DFT results

When ZnMnTaVO6 (R3, No. 146) is calculated with r2SCAN meta-GGA, the ΔH_f is -2.44 eV/atom.

We ran r2SCAN+rVV10 on BaPtSc2S6 (barium platinum scandium sulfide) (P-1, No. 2) and found that its ΔH_f is -1.70 eV/atom.

We ran r2SCAN meta-GGA on Ca2RhRuO6 (calcium rhodium ruthenium oxide) (C2/m, No. 12) and found that its ΔH_f is -2.00 eV/atom.

When Cs2Sr9Te9 (cesium strontium telluride) (I4/mmm, No. 139) (nonmagnetic calculation) is calculated with r2SCAN+rVV10, the ΔH_f is -1.80 eV/atom.

We ran r2SCAN+D4 on Hg4O2BrF (C2) and found that its ΔH_f is -0.57 eV/atom.

We ran r2SCAN+rVV10 on TlIn3S5 (thallium indium sulfide) (C2/m, No. 12) and found that its ΔH_f is -0.75 eV/atom.

When SrRhSi3 (strontium rhodium silicide) (I4mm, No. 107) (nonmagnetic calculation) is calculated with DFT (PBE), the ΔH_f is -0.60 eV/atom.

We ran r2SCAN+rVV10 on Rb3As2Cl9 (P-3m1, No. 164) and found that its ΔH_f is -1.55 eV/atom.